Formula; Space group; measured; Method; Computed minimum direct energy gap [eV]; Computed band gap with SOC [eV]
MnSb2S4; Pnma; MnSb2S4 (phase not stated): band gap = 1.0 eV (600 to 750 K, thermal gap, electrical conductivity); HSE06 hybrid DFT; 1.80; 1.61
orthorhombic CaGeN2; No. 33; -; HSE06 hybrid DFT; 4.24; 4.24